Computed values

interstitial oxygen near the 4H-SiC(11-20)/SiO2 interface, 1.4 Å into the 4H-SiC from interface 1, bonded to 2 Si at charge +2, bonded to 3 Si at charge -2 by HSE06 hybrid DFT (remark: one site in one model; shallow levels aren't counted; includes a wider rearrangement of the stack; its rebonding leaves an atom further out short of a bond; the defect moves or rebonds away from this site) -> stable charge state in the p-type limit (EF at the top of the 4H-SiC valence band) 1 e, q at EF = E_CBM (4H-SiC) 0.00 e